DFT results

At the transition-state theory on rev-vdW-DF2//r2SCAN+rVV10 (no better than guessing on published processes) level, the initial uptake of bis(ethylcyclopentadienyl)ruthenium with no inhibitor on TiN(111), with a full layer of NH in the places of the next N versus methylated amorphous SiO2 (a model of SiOCH), with 2.8 Si-CH3 and 1.4 OH per nm² (precursor pressure at the surface 10 Pa) (remark: this method missed its lab check on sticking probabilities; first steps on ideal surfaces, not a film's selectivity; one patch of a glass that a learned potential made; the limits are for a further step that takes 1 s or no time; the slab may have a lower form; this approach missed its lab check on selectivity; uptake on NH-covered TiN may be too low; uptake on SiOCH may be too high) shows a lower limit of log10 of the uptake rate on NH-covered TiN over that on SiOCH (150 °C) of -11.0 and a upper limit of log10 of the uptake rate on NH-covered TiN over that on SiOCH (150 °C) of -8.1.